DFT results

| compound | symmetry | case | method | remark | result |
|---|---|---|---|---|---|
| Mn3Co13 | Cmm2 | - | r2SCAN meta-GGA | - | density of states within about 0.4 eV of the Fermi level 1.063 states/eV per atom; spin polarisation near the Fermi level -41.04 %; largest spin moment on one atom 2.754 μB |
| SnTiSe4 | P-42c, tetragonal | P = 1.5 GPa | DFT (PBEsol) | - | density of states within about 0.4 eV of the Fermi level 0.256 states/eV per atom |
| BaSrCaFeS6 | P42/mmc, tetragonal | - | SOGGA | - | density of states within about 0.4 eV of the Fermi level 0.755 states/eV per atom; spin polarisation near the Fermi level -39.73 %; largest spin moment on one atom 1.923 μB |
| W2Se | C2/m, monoclinic | - | GFN1-xTB (tight binding) | - | density of states within about 0.4 eV of the Fermi level 0.548 states/eV per atom |
| MnFeIr2Co2In2 | P-4m2 | P-4m2 order with 67% unlike pairs | DFT (PBEsol) | - | density of states within about 0.4 eV of the Fermi level 0.717 states/eV per atom; spin polarisation near the Fermi level 0.31 %; largest spin moment on one atom 3.404 μB; energy relative to the P-4m2 order with 100% unlike pairs 56.07 meV/atom |
| Zr8SiC3 | R-3m, rhombohedral | - | DFT (PBEsol) | - | density of states within about 0.4 eV of the Fermi level 0.562 states/eV per atom |
| Ru6Ag6CuNi3 | Fmm2, orthorhombic | +4.5% shear, axes [001] and [100] | r2SCAN+SOC | - | density of states within about 0.4 eV of the Fermi level 0.975 states/eV per atom |
| V2TiReS8 | Pmm2, orthorhombic | - | HSE06+D3(BJ) | - | density of states within about 0.4 eV of the Fermi level 0.088 states/eV per atom; spin polarisation near the Fermi level 43.55 %; largest spin moment on one atom 0.940 μB |
| HfTa2W8 | C2/m, monoclinic | - | HISS | - | density of states within about 0.4 eV of the Fermi level 0.421 states/eV per atom |
| selenium | Cmme, orthorhombic | P = 4.5 GPa | optPBE-vdW | doubtful: the cell's symmetry or starting geometry may have kept it from a lower structure | density of states within about 0.4 eV of the Fermi level 0.562 states/eV per atom |
| MoPd5Te | P4/mmm, tetragonal | - | r2SCAN meta-GGA | - | density of states within about 0.4 eV of the Fermi level 0.886 states/eV per atom |
| CdCoF5 | Immm | no spin | DFT-LDA | - | density of states within about 0.4 eV of the Fermi level 0.839 states/eV per atom |